Simulation summary

[LC-ωPBE] SiO2 on pseudomorphic Si0.75Ge0.25(110) with the in-plane lattice constant of Si, Si dangling bond (backed by three Si, a centre of the Pb family) near the interface, 0.9 Å into the Si0.75Ge0.25 from interface 1, total charge 0, reaction: Si• + H2O → Si-OH + H (remark: one path at one site in one model; the bonds that change differ from those named; the released atom ends up bonded, not free; not checked against measurements): energy of the transition state relative to the neutral dangling bond alone and H2O in the gas = 1.11 eV, energy of the final state relative to the neutral dangling bond alone and H2O in the gas = 0.09 eV